DFT results

When (V_O + H) near the interface of amorphous SiO₂ with overlying monoclinic HfO₂(001) (2.0 Å into the a-SiO₂ from interface 1) is calculated with HISS (remark: one site in one model; includes a wider rearrangement of the stack; the same calculation in HSE06 missed its lab check), the defect level (+1/-1) measured from the valence band edge of monoclinic HfO₂ is 5.80 eV.